crystal  symmetry  system  functional  cell volume per atom [A^3/atom]
monoclinic BaGeAs2O8  No. 12  (001) plane strained biaxially by -1%  SevenNet-l3i5+D3(BJ) (machine-learned potential)  14.0